Simulation summary

- rhombohedral MnAl5 [R-3c], (11-20) slab: r²SCAN surface energy γ 1.01 J/m^2
- MoPt2-type VPt2 [Immm], (110) slab: r²SCAN surface energy γ 2.06 J/m^2
- rhombohedral N3S3F3 [R-3], (14-50) slab: r²SCAN+rVV10 surface energy γ 0.15 J/m^2
- hexagonal Hf2Ni3Si [P6_3/mmc], (10-10) slab, no spin: r²SCAN surface energy γ 2.32 J/m^2
- monoclinic Sr2CaTeO6 [P2_1/c], (100) slab: r²SCAN surface energy γ 1.31 J/m^2
- tetragonal BaCN2, (100) slab: r²SCAN surface energy γ 0.62 J/m^2
- Ca32Ti7MoN32 [P1], (1-10) surface: GGA-PBEsol surface energy γ 0.87 J/m^2
- hexagonal TaVB4 [P6/mmm], (10-12) slab: r²SCAN+rVV10 surface energy γ 2.23 J/m^2
- monoclinic HgSn3SbP [P2_1/m], (10-2) slab: r²SCAN+rVV10 surface energy γ 0.47 J/m^2
- rhombohedral Li4Mg [R-3m], (01-12) slab: r²SCAN+rVV10 surface energy γ 0.64 J/m^2
- hexagonal Y2Ni12Si7 [P-6], (21-31) slab, no spin: r²SCAN surface energy γ 1.92 J/m^2
- β-Cu2V2O7 [C2/c], (100) surface: r²SCAN+U+rVV10 surface energy γ 0.81 J/m^2
- tetragonal Mg4As2S [I-42d], (301) slab: r²SCAN surface energy γ 0.58 J/m^2
- chalcopyrite MgSiSb2, (116) slab: r²SCAN+rVV10 surface energy γ 0.69 J/m^2
- trigonal FeZrCl6 [P-31c], (10-13) slab: r²SCAN+rVV10 surface energy γ 0.27 J/m^2
- triclinic MnGa3(NO2)4(NO3)16 [P1], (11-1) slab: r²SCAN+rVV10 (remark: perhaps lowered by a distortion) surface energy γ 0.20 J/m^2